Simulation summary

spinel MnFe2O4 (space group Fd-3m), start: HSE06 / spin-polarised G₀W₀@HSE06 / margin from the conduction edge up to the lowest empty d level by G0W0 from HSE06 0.00 eV